Simulation summary

[r2SCAN with half a core hole] low-density a-InGaZnO4 (ρ = 5.24 g/cm³), O atom (neighbours In at 2.06 Å (which has 5 O), In at 2.06 Å (6 O), In at 2.14 Å (5 O), In at 2.64 Å (6 O)), defect-free, quenched sample 3, 1 eV broadening, energy scale calibrated to ZnO's measured peak (remark: such values missed their lab check; a learned potential made the glass): rising-edge energy at 0.25 Mb in the O K-edge absorption spectrum = 531.37 eV, centroid energy of the O K-edge absorption spectrum between 528 and 548 eV = 538.46 eV, energy position of peak 1 of 2 in the O K-edge X-ray absorption near-edge structure = 533.0 eV, position of the 2nd of 2 oxygen K-edge absorption peaks = 539.1 eV